Calculated properties

When Sb2 Sc7 Te2 (space group Imm2, no. 44) is calculated with r²SCAN, the shear modulus is 35 GPa and the Young's modulus is 90 GPa.

We ran r²SCAN on B1 Bi3 Zr5 (space group P63/mcm, no. 193) and found that its shear modulus is 64 GPa and its Young's modulus is 160 GPa.

When the Rh-Cu-Al compound Rh3CuAl2 (space group P4/mmm, no. 123) is calculated with r²SCAN, the shear modulus is 103 GPa and the Young's modulus is 267 GPa.

When Ag2 Al2 S3 Se1 (space group C2, no. 5) is calculated with r2SCAN+rVV10, the shear modulus is 17 GPa and the Young's modulus is 48 GPa.

When manganese aluminum silicide (MnAlSi) (space group I4mm, no. 107) is calculated with r²SCAN, the shear modulus is 154 GPa and the Young's modulus is 363 GPa.

We ran r²SCAN on Sr4PI5 (space group C2/m) and found that its shear modulus is 10 GPa and its Young's modulus is 26 GPa.

When O28 Si7 Tc1 Y8 (space group P1, no. 1) is calculated with r²SCAN, the shear modulus is 58 GPa and the Young's modulus is 153 GPa.

We ran r²SCAN on cesium bismuth telluride (CsBiTe2) (space group R-3m, no. 166) and found that its shear modulus is 15 GPa and its Young's modulus is 38 GPa.

When Br1 Cd1 H1 S1 (space group Pmn21, no. 31) is calculated with r2SCAN+rVV10, the shear modulus is 13 GPa and the Young's modulus is 36 GPa.

We ran r²SCAN on Ca3Ga2O6 (space group P21/c) and found that its shear modulus is 35 GPa and its Young's modulus is 93 GPa.

We ran r²SCAN on Hf6NiBi2 (space group P-62m) and found that its shear modulus is 66 GPa and its Young's modulus is 168 GPa.

We ran r2SCAN+rVV10 on calcium cerium germanide (CaCeGe2) (space group Cmcm, no. 63) and found that its shear modulus is 45 GPa and its Young's modulus is 108 GPa.

We ran r2SCAN+rVV10 on As1 Te1 Zr1 (space group Immm, no. 71) and found that its shear modulus is 48 GPa and its Young's modulus is 117 GPa.

When rubidium manganese selenide (RbMn4Se8) (space group R-3m, no. 166) is calculated with r²SCAN, the shear modulus is 11 GPa and the Young's modulus is 27 GPa.

We ran GGA-PBEsol on copper mercury gallium selenide (CuHg2GaSe4) (space group I-42m, no. 121) and found that its shear modulus is 20 GPa and its Young's modulus is 54 GPa.

We ran r²SCAN on iron cobalt silicide (Fe3Co4Si) (space group I-4m2, no. 119) and found that its shear modulus is 90 GPa and its Young's modulus is 234 GPa.

We ran r²SCAN on lanthanum zirconium nitride (LaZrN2) (space group R-3m, no. 166) and found that its shear modulus is 118 GPa and its Young's modulus is 292 GPa.

When tetragonal BiOCl (space group P4/nmm) is calculated with r2SCAN+rVV10, the shear modulus is 34 GPa and the Young's modulus is 87 GPa.

We ran r2SCAN+rVV10 on the Ti-Ta-Mo compound TiTaMo (space group C2/m, no. 12) and found that its shear modulus is 75 GPa and its Young's modulus is 200 GPa.

We ran r2SCAN+rVV10 on Sr3SbAs2 (space group P-62m) and found that its shear modulus is 24 GPa and its Young's modulus is 59 GPa.

We ran r2SCAN+rVV10 on C5H3NI2 (space group Fmm2, no. 42) and found that its shear modulus is 5 GPa and its Young's modulus is 13 GPa.

We ran r²SCAN on the Y-Hf-Ga compound Y3HfGa12 (space group P4/mmm, no. 123) and found that its shear modulus is 40 GPa and its Young's modulus is 103 GPa.

When rubidium stannate (Rb2SnO3) (space group Cmcm, no. 63) is calculated with r²SCAN, the shear modulus is 18 GPa and the Young's modulus is 48 GPa.

When the Hf-Co-Zn compound Hf2Co2Zn (space group Immm, no. 71) is calculated with r²SCAN, the shear modulus is 59 GPa and the Young's modulus is 157 GPa.